Simulation summary

crystal, space group, system, method, remark, result
WN (tungsten mononitride), Pm-3m, "bound S–vacancy pair, with the vacancy on the N site,, S neighbouring 4 W and 8 N, vacancy creation included, S from H2S precursor giving off H2, N removed to its elemental phase", PBEsol on rescaled r2SCAN geometries, not checked against measurements, E_sol (no ZPE) 2.73 eV; ZPE-corrected solution energy (ZPE from r2SCAN) 2.67 eV
monoclinic ZrO2, P21/c, "Cl on O's site next to Ge on Zr's site, charge 0, spin 1/2, on the O site with 3 Zr at a mean 2.09 Å, about C1 symmetry, nucleus: Zr with 6 O at 2.05 to 2.24 Å and 1 Cl at 2.44 Å, 4.57 Å from the atom with the most spin", DD-PBE0 on HSE06 geometries, this charge is never the stable one, ⁹¹Zr quadrupole coupling constant C_Q -14.7 MHz; site spin magnetisation (Voronoi-cell integration) 0.024 electrons
"hydroxylated anatase TiO2(001), with 4.7 terminal OH per nm²", -, "surface Ti atom (bonded to 4 O, and to O of the adsorbate; 1.5 Å below the adsorbate-free surface's top heavy atom) beside the adsorbed product of the step OH* + EtOH → OEt* + H2O, coverage 0.78 per nm²", PBEsol ΔSCF on r2SCAN+rVV10 geometries, "the real surface's full reconstruction is left out; its calibration, in a metal, may not carry over; the product may have lower forms; less sure for a transition metal in a compound", "Ti 2p3/2 core-level binding energy (CLBE, from the surface's pre-adsorption vacuum level, aligned to one measured peak) 462.76 eV"
Si2N2O (disilicon dinitride oxide), Cmc21, "complex formed by F on the O site and a Si monovacancy (F_O–V_Si), charge state -2, C1 symmetry", r2SCAN, -, d(F–Si) at the defect 1.579 angstrom; net μ_spin 1 Bohr magnetons
cubic yttrium oxide, -, "complex formed by Si on the Y site and a H interstitial (Si_Y–H_i), charge +2, on the Y site with 6 O at 2.25 to 2.33 Å, atom: Y with 6 O at 2.22 to 2.45 Å and 1 H at 2.33 Å, 2.3 Å from the defect", r2SCAN ΔSCF, "such values missed their lab check, which had only other elements", "ΔE_B(Y 3d) relative to the same site in the perfect lattice 0.77 eV; Y 3d XPS chemical shift vs. the mean of all yttrium sites in the defect-free crystal 0.75 eV; Y 3d BE shift due to initial-state effects, relative to the same lattice site in the pristine bulk 0.77 eV; final-state relaxation contribution to the Y 3d BE shift from the perfect-lattice value at the same site 0.00 eV"
β-Si3N4(0001) with 6.0 NH2 and 6.0 NH per nm², -, "etch step (*N)2(*NH)Ge(NH2) + HCl(g) → (*N)2(*NH)GeCl + NH3(g) (HCl replacing NH2; Ge in place of the reacting Si atom), 1.50 nm² cell", HSE06-D3(BJ)//r2SCAN+rVV10, r2SCAN+rVV10 missed its lab check on barriers; a higher saddle may lie on the way; the saddle covers only a later part of the step; the saddle covers only part of the step, energy barrier for the back reaction from the adsorbed product complex 1.24 eV
a-GaZnO (Ga:Zn = 1:1), -, "O atom (bonded to 1 Ga and 2 Zn; to 1 Ga and 3 Zn without the defect; 3.28 Å from the defect) at an O vacancy (charge +2; the missing O was bonded to 2 Ga and 2 Zn; nearest metals Ga at 1.9 Å, Zn at 2.2 Å, Zn at 2.3 Å, Ga at 3.3 Å and Zn at 3.6 Å)", HSE06 on r2SCAN geometries, "such values missed their lab check; a learned potential made the glass; includes a lasting rearrangement of the glass; the sign means little, as η is near 1", ¹⁷O C_Q 4.00 MHz
amorphous In-Zn oxide (In:Zn = 1:5), -, "Zn atom (bonded to 4 O; 3.76 Å from the defect) at an O vacancy (charge +2; the missing O was bonded to 4 Zn; nearest metals Zn at 2.0 Å, Zn at 2.1 Å, Zn at 2.3 Å, Zn at 2.5 Å and Zn at 3.3 Å)", LAK on r2SCAN geometries, such values missed their lab check; a learned potential made the glass; includes a lasting rearrangement of the glass, zinc-67 quadrupolar coupling C_Q 17.6 MHz
Nd-doped tetragonal (P42/nmc) ZrO2 with Nd on 6.25% of cation sites and compensating vacancies on 1.56% of O sites, -, "coherent with the (111) plane of the polar phase at +2% biaxial strain, in its own most stable orientation, one SQS supercell (Zr30Nd2O63)", r2SCAN, "the same calculation in r2SCAN+rVV10 missed its lab check; the tetragonal cell is distorted, and is tetragonal only on average", energy relative to the polar orthorhombic Pca2_1 film -11.5 meV per formula unit
Ir (iridium), Fm-3m, "brittle cleavage along a (111) sheet of Cu solutes occupying Ir lattice sites, 3.91 Cu atoms/nm² (1 per 4 primitive surface cells), charge-neutral supercell, cleaved between atomic layers 2.22 Å apart", r2SCAN, -, unrelaxed separation energy at an opening displacement of 0.25 Å 0.520 J m-2; unrelaxed separation energy at an opening displacement of 0.45 Å 1.285 J m-2; unrelaxed separation energy at an opening displacement of 0.65 Å 2.067 J m-2; unrelaxed separation energy at an opening displacement of 0.9 Å 2.906 J m-2; unrelaxed separation energy at an opening displacement of 1.4 Å 4.006 J m-2; unrelaxed separation energy at an opening displacement of 2.2 Å 4.720 J m-2
gaseous Fe(CO)2(NO), -, name: dicarbonyl(nitrosyl)iron, binary-encounter-Bethe (BEB) theory on G0W0 levels//ωB97X-D3(BJ), not checked against measurements; spin-contaminated, "k_iz (Maxwellian, T_e = 2 eV) 5e-16 m³/s; k_iz (Maxwellian, T_e = 3 eV) 3e-15 m³/s; k_iz (Maxwellian, T_e = 5 eV) 1.6e-14 m³/s; k_iz (Maxwellian, T_e = 10 eV) 8.2e-14 m³/s"
2H-WS2 (P63/mmc) with Sb on 1% of the S sites (3.7×10²⁰ cm⁻³), -, "bulk layered crystal, periodic array of neutral dopants, at the undoped r2SCAN+rVV10 lattice, no spin-orbit coupling", LAK on r2SCAN+rVV10 geometries, the same calculation in HSE06 missed its lab check, rigid-band optical effective mass of the undoped host along the c axis at the same hole density 0.753 mₑ; rigid-band in-plane (⊥ c) optical effective mass of the undoped host at the same hole density 0.665 mₑ
Aurivillius-phase strontium bismuth tantalate, Cmc21, Na on the Sr site (Na_Sr), r2SCAN, -, sodium Bader net charge at a total defect charge of +1 0.90 e; sodium Bader net charge at a total defect charge of -1 0.90 e
"initially bare In0.5Ga0.5As(110), after adsorbing 5.5 Cl per nm²", -, "removal of one surface atom as InCl(g), 1.46 nm² cell", rev-vdW-DF2//r2SCAN+rVV10, "not checked against measurements; a rebuilt layer, which a real surface needn't reach; an upper bound; the alloy is an ordered stand-in", "removal energy at the easiest site found, with any ligands taken from the surface 1.64 eV"
H interstitial in 3:1:1 (In:Ga:Zn) amorphous In-Ga-Zn oxide, -, "sample #2, 168 atoms", DD-PBE0 + transition-state theory with r2SCAN prefactors, "a learned potential made the glass; the activation energy is too high, to judge by measurements", base-10 logarithm of the defect diffusivity in cm²/s at 100 °C in the +1 charge state -18.2; base-10 logarithm of the defect diffusivity in cm²/s at 200 °C in the +1 charge state -14.5; base-10 logarithm of the defect diffusivity in cm²/s at 300 °C in the +1 charge state -12.1
regular Si-N bond near the interface of nitrided SiO2 on the polar faces of 4H-SiC, -, "1.2 Å into the 4H-SiC from interface 2, the C face, (000-1), of 4H-SiC against nitrided SiO2, total charge 0, reaction: Si-N + H2 → Si-H + H-N", r2SCAN+rVV10, one path at one site in one model; not checked against measurements, formation energy of the initial state from the neutral site and gas-phase H2 0.18 eV; energy at the top of the minimum-energy path relative to the unreacted neutral site and isolated H2 2.00 eV; energy change from the isolated neutral site and gaseous H2 to the final state 1.32 eV